Simulation summary

MoGe in P6/mmm, hexagonal, lattice fixed to that of FeGe by optB88-vdW => density of states within about 0.2 eV of the Fermi energy 0.430 states/eV per atom
ReSSe in P-3m1, trigonal by r2SCAN+rVV10 => density of states within about 0.2 eV of the Fermi energy 0.730 states/eV per atom
CdMgNa2 in P6_3/mmc, hexagonal, uniaxial ε_[1-100] = +4.5%, ε_⊥ = 0 by r²SCAN => density of states within about 0.2 eV of the Fermi energy 0.481 states/eV per atom
ZrHfCo4Si4 in Cmmm, orthorhombic, under biaxial strain of -1.5% in the (001) plane by GGA-PBEsol (remark: doubtful: the k-mesh, or the interpolation on it, may be too coarse) => density of states within about 0.2 eV of the Fermi energy 0.532 states/eV per atom
NbRuPb2O6 in P4/mmm, tetragonal, under biaxial strain of -2% in the (001) plane by GGA-PBE => density of states within about 0.2 eV of the Fermi energy 0.256 states/eV per atom, spin polarization around the Fermi energy -45.65 %, maximum spin magnetic moment on a single atom 0.830 μ_B, E(ε) − E(0) 13.31 meV/atom, average in-plane normal stress (+ tensile, − compressive) -8.074 GPa
MgNi2Ge in Fm-3m, cubic by DFT-LDA => density of states within about 0.2 eV of the Fermi energy 0.512 states/eV per atom, ⟨v_F⟩ 6.018 10⁵ m/s
Pt2Ga3 in P-3m1 by WC => density of states within about 0.2 eV of the Fermi energy 0.230 states/eV per atom
CsCl-type MoTa, under biaxial strain of +1% in the (111) plane by revPBE => density of states within about 0.2 eV of the Fermi energy 0.667 states/eV per atom, ⟨v_F⟩ 7.135 10⁵ m/s, E(ε) − E(0) 3.027 meV/atom, average in-plane normal stress (+ tensile, − compressive) 2.786 GPa
Sn2CuAu in P-3m1, trigonal, ε_[1-100] = -3%, uniaxial by GGA-PBEsol => density of states within about 0.2 eV of the Fermi energy 0.328 states/eV per atom, E(ε) − E(0) 3.045 meV/atom, uniaxial normal stress (compression negative) -1.916 GPa
Ag3Ga3Sn2 in Pmm2 by PBEsol+D3(BJ) => density of states within about 0.2 eV of the Fermi energy 0.396 states/eV per atom
Ru2Ga3 in P63/mmc by PW91 => density of states within about 0.2 eV of the Fermi energy 0.484 states/eV per atom
Nb2ScLiO6 in P4/mmm, tetragonal by PW91 => density of states within about 0.2 eV of the Fermi energy 0.532 states/eV per atom